| Formula | Symmetry | Case | Theory | Remark | Distance from the Zn atom to its nearest neighbour, O (charge +4) [Å] | Displacement of the Zn atom from the lattice site (charge +4) [Å] | Distance from the Zn atom to its nearest neighbour, O (charge +2) [Å] | Displacement of the Zn atom from the lattice site (charge +2) [Å] | Distance from the Zn atom to its nearest neighbour, O (charge +1) [Å] | Displacement of the Zn atom from the lattice site (charge +1) [Å] |
|---|---|---|---|---|---|---|---|---|---|---|
| quartz (SiO2) | P3221, #154 | zinc incorporated on the silicon sublattice (Zn_Si) | hybrid DFT (HSE06) | this charge state isn't settled | 1.98 | 2.40 | 1.83 | 1.99 | 1.75 | 0.66 |